Calculated properties

We ran HSE12s on InSb in Cmcm and found that its DOS within ~0.4 eV of E<sub>F</sub> is 0.334 states/eV per atom.